Q: What does HSE06 give for Sr on Pb's site in Pb2ZrTiO6 (R3m) (on the 3a site with 9 O neighbours at a mean 2.77 Å, with the pure elements as reservoirs) (remark: a lower state may be missing; not checked against measurements)?
A: The formation energy with Fermi level in mid gap is -4.39 eV, the most stable charge with Fermi level in mid gap is 0.00 e and the formation energy with Fermi level at valence band top (charge 0) is -4.39 eV.

Task: estimate the r²SCAN ΔSCF result for Be on Si's site next to F on C's site in 4H-SiC (P63mc) (4H polytype, charge -1, on the C site with 4 Si at 1.89 Å and the Si site with 4 C at 1.89 to 1.90 Å, atom: F with 1 Si at 1.67 Å and 1 Be at 1.93 Å, part of the defect) (remark: such values missed their lab check, which had only other elements).
Answer: core-level F 1s binding-energy shift (relative to F on C's site at charge +1) -1.81 eV, initial-state part of the F 1s shift (relative to F on C's site at charge +1) -1.88 eV and final-state (screening) part of the F 1s shift (relative to F on C's site at charge +1) 0.07 eV

Q: What does ωB97M-V/SMD//B3LYP-D4 give for the second transition state in the aqueous cleavage of the In-N bond of InF2(H2O)-NHIn(OH)2(H2O) (a cluster model of InN) by H2O2 (keeping its O-O bond) (3 further explicit waters, etchant at 1 mol/L, a path on which the metal first binds the new group; at this point: In-N breaks and 2 H transfers)?
A: The In-N Wiberg bond order (bond to the leaving group) is 0.11, the intrinsic atomic orbital charge on the central In is 1.62 e and the intrinsic atomic orbital charge on the leaving N is -1.02 e.

Q: What does r²SCAN give for migration of the phosphorus interstitial in orthorhombic Ni2Si (Pnma) (at rest P takes a site of Si and pushes that atom out, at the highest saddle for diffusion in three dimensions, P next to 5 Ni and 2 Si)?
A: The Bader charge of P is -0.68 e and the Bader volume of P is 12.5 Å³.

Q: What does r²SCAN give for a near-interface As vacancy at Al2O3 on cation-terminated In0.5Ga0.5As(001) (2.0 Å into the In0.5Ga0.5As from interface 1, the upper cation-terminated (001) face of In0.5Ga0.5As against Al2O3, at a site bonded to 2 Ga + 2 In) (remark: one site in one model; one charge is only metastable; the same calculation in HSE06 missed its lab check)?
A: The transition level above valence band of In0.5Ga0.5As (+3/+2) is -0.05 eV.

Task: estimate the rev-vdW-DF2 result for a single Nb_Rh defect on a site 2.2 Å under the stepped (211) surface of Rh (remark: this method missed its lab check on pure metals).
Answer: substitution energy (Nb taken from solid Nb, Rh returned to solid Rh) -2.14 eV and segregation energy (from the like site 4.5 Å deep, negative if this site is favored) -0.47 eV

Task: estimate the RPBE//rev-vdW-DF2 result for Si2H6* dissociation to 2 SiH3* on the Si termination of TaSi2(10-12), precovered with 15.7 F per nm² (1.53 nm² cell) (remark: the surface itself rearranges; the layer rearranges into a lower form than its reference; it may split as it lands; the layer has a lower arrangement that the search missed; the barrier may be too high, as the path starts above the reactants' lowest state; counts from the reactant's rearranged layer; the top may be too high, as its layer is in a higher form than the reactant's; the search may have missed a lower arrangement of the layer; may include a further rebuilding of the surface; a lower path, on which other bonds change too, may exist; the reactant is unbound in this method, so this means little).
Answer: activation barrier from the adsorbed reactant 2.18 eV

Q: What does r²SCAN+rVV10 give for antipolar orthorhombic (Pbca) ZrO2 with N on 1.56% of the anion sites and H on 1.56% of the anion sites (stress-free, Zr32O62NH cell)?
A: The effective coordination number of H is 2.8 and the mean bond length of H is 2.183 Å.

Task: estimate the HSE06 on r²SCAN geometries result for a Zn atom (bonded to 4 O; 3.50 Å from the defect) at interstitial H (charge +1; as a hydroxyl; nearest metals Ga at 2.5 Å, In at 2.5 Å, Ga at 2.8 Å, Zn at 2.9 Å and In at 2.9 Å) in amorphous In-Ga-Zn oxide (In:Ga:Zn = 2:1:3) (remark: such values missed their lab check; a learned potential made the glass).
Answer: quadrupole coupling C_Q of ⁶⁷Zn -19.9 MHz

Task: estimate the ωB97M-V//ωB97X-D3(BJ) result for the product complex of the vapor-phase ligand redistribution Ta(CH3)3I2 + Al(CH3)3 → Ta(CH3)4I + Al(CH3)2I (singlet) (remark: not checked against measurements).
Answer: enthalpy at 298 K relative to the separated reactants -69.9 kJ/mol

Task: estimate the r²SCAN-D4/SMD//B3LYP-D4 result for H3PO4-promoted hydrolysis of the boron–nitrogen bond of B(NH2)2-NHB(NH2)2, a cluster model of BN, in water (3 further explicit waters, etchant at 1 mol/L, associative path) (remark: this method missed its lab check; the change with temperature is unreliable; probably overstates the barrier, as another protonated group would leave first).
Answer: log10 of the Eyring rate per bond in s⁻¹ (80 °C, 1 mol/L of etchant) 3.9 and log10 of the Eyring rate per bond in s⁻¹ (160 °C, 1 mol/L of etchant) 5.6

Q: What does RPBE on rescaled r²SCAN geometries give for Cl trapped at a vacancy of Ta in Ta2AlC (P63/mmc) (Cl next to 3 Al and 1 Ta) (remark: not checked against measurements)?
A: The binding energy of interstitial Cl to the vacancy (positive if they attract, without zero-point energy) is 1.62 eV and the binding energy of interstitial Cl to the vacancy (positive if they attract, with zero-point energy from r2SCAN) is 1.64 eV.

Q: What does optB88-vdW//rev-vdW-DF2 give for the reaction SiH3Cl* → SiH3* + Cl* on Si-terminated PtSi(011) (axes b < a < c) precovered with 17.7 Pt per nm² (1.58 nm² cell) (remark: the same calculation in rev-vdW-DF2 missed its lab check on clean surfaces' barriers; the path may rise further; only an estimate, as no saddle converged; further bonds break past the saddle; the top lies below the separated reactants or products)?
A: The energy of the transition state relative to the gas-phase reactant is -0.65 eV.

Task: estimate the r²SCAN result for the oxygen vacancy near the interface of a HfO2/SiO2 bilayer on (001)-oriented Si0.75Ge0.25 strained to the lattice parameter of Si (2.8 Å into the amorphous SiO2 from interface 1, the upper (001) face of Si0.75Ge0.25 against SiO2) (remark: one site in one model; shallow levels aren't counted).
Answer: stable charge across the gap of Si0.75Ge0.25 0.00 e

Task: estimate the LAK on r²SCAN geometries result for an O atom (bonded to 2 Ga and 1 Zn at 1.85 to 1.98 Å) in amorphous Ga-Zn oxide (Ga:Zn = 1:1) (defect-free, quenched sample 7) (remark: such values missed their lab check; a learned potential made the glass).
Answer: quadrupole coupling C_Q of ¹⁷O 5.28 MHz

Q: What does RPBE at r²SCAN's lattice give for a nitrogen–silicon defect pair (N_O–Si_Al) in rhombohedral LaAlO3 (charge +4, C1 symmetry, local vibrational mode: the 3rd highest of 5 found about its light atoms, shared by the defect's N and Si) (remark: its lab check passed, but had no case like this)?
A: The harmonic wavenumber is 982 cm-1.